r2SCAN meta-GGA run on Ca3Pd3Ga8 (space group Immm) finished: minimum Pd–Ga interatomic distance = 2.56 Å, minimum Ca–Pd interatomic distance = 3.07 Å, minimum Ca–Ga interatomic distance = 3.09 Å
r2SCAN+U run on LiMnPuO6 (space group P-31c, No. 163) finished: absolute value of the nuclear quadrupole coupling constant of manganese = 2.98 MHz, max. NQR freq. (Mn) = 0.894 MHz, electric field gradient Vzz at O = -6.79 ×10²¹ V/m², electric field gradient asymmetry η at the oxygen nucleus = 0.64, absolute value of the nuclear quadrupole coupling constant of oxygen = 4.20 MHz, max. NQR freq. (O) = 1.18 MHz
r2SCAN meta-GGA run on Pd9CuIn2 (space group P4/mmm, No. 123) finished: real part of the dielectric constant at a wavelength of 633 nm = -9.5, imaginary permittivity ε″ at 633 nm = 19
r2SCAN meta-GGA run on Am3Si6N11 (space group P4bm, No. 100) finished: ΔEf = -1.34 eV atom⁻¹
r2SCAN meta-GGA run on Ti4N3 (space group I4/mmm, No. 139) finished: average Bader volume of Ti = 10.2 Å^3, average Bader volume of N = 11.5 Å^3
r2SCAN meta-GGA run on TaRu2Zn (space group P4/mmm, No. 123) finished: 5d-projected electron count per Ta site in the occupied bands = 3.8, mean energy of the filled tantalum 5d states measured from the Fermi level = -3.02 eV, 4d-projected electron count per Ru site in the occupied bands = 7.5, mean energy of the filled ruthenium 4d states measured from the Fermi level = -2.29 eV, 3d-projected electron count per Zn site in the occupied bands = 9.9, mean energy of the filled zinc 3d states measured from the Fermi level = -6.90 eV
r2SCAN with spin–orbit coupling run on RaGe6N8 (space group Imm2) finished: r2SCAN band gap with spin-orbit coupling = 3.37 eV
r2SCAN meta-GGA run on CaAgSi2 (space group Pnma, No. 62) finished: σ_abs/V for a small spherical nanoparticle in water at λ = 400–700 nm = 13 μm²/μm³, σ_abs/V for a small spherical nanoparticle in water at λ = 700–1350 nm = 7.7 μm²/μm³